We ran r²SCAN on BiInTeSe2 (R3m) and found that its volume per atom is 31 Å³/atom. When CsAu3 (Cmcm) is calculated with r²SCAN, the volume per atom is 31 Å³/atom.